According to r2SCAN meta-GGA, CaYAuSe3 (Cmcm) has an average Bader volume of Ca of 14.5 Å³, an average Bader volume of Y of 15.0 Å³, an average Bader volume of Au of 23.5 Å³ and an average Bader volume of Se of 30.9 Å³.
At the r²SCAN+rVV10 level, Cs5AgSb2 (R-3m, No. 166) shows a mean Bader charge on cesium atoms of 0.67 e, a mean Bader charge on silver atoms of -0.47 e and a mean Bader charge on antimony atoms of -1.43 e.
At the r2SCAN meta-GGA level, LiTbS2 (R-3m) shows a magnitude of the S quadrupole coupling constant of 0.492 MHz and a highest NQR transition frequency for S of 0.246 MHz.
At the r2SCAN meta-GGA level, FrCuH4 (C2/m, No. 12) shows an electron mass 17° off the c-axis of 0.45 m₀, an effective electron mass at 17° to the a* axis of 2.0 m₀ and a b-axis electron effective mass of 2.1 m₀.
At the r2SCAN meta-GGA level, Ag4Bi2O5 (Pnna, No. 52) shows a mean Bader charge on silver atoms of 0.52 e, a mean Bader charge on bismuth atoms of 1.80 e and a mean Bader charge on oxygen atoms of -1.14 e.
According to r2SCAN meta-GGA, Zr2GeN (P63/mmc) has an incompressibility of 166 GPa.
At the r2SCAN meta-GGA level, Ba3Zn2Ge2 (C2/m) shows a real part of the dielectric function at 633 nm of 4.9 and an ε″(633 nm) of 13.
According to r2SCAN meta-GGA, Nb3MnGa2C2 (P3m1, No. 156) has an imaginary part of the dielectric constant due to interband transitions at 0.5 eV of 39, an imaginary part of the dielectric constant due to interband transitions at 0.75 eV of 44, an imaginary part of the dielectric constant due to interband transitions at 1 eV of 30, an imaginary part of the dielectric constant due to interband transitions at 1.25 eV of 28, an imaginary part of the dielectric constant due to interband transitions at 1.5 eV of 23 and an imaginary part of the dielectric constant due to interband transitions at 2 eV of 20.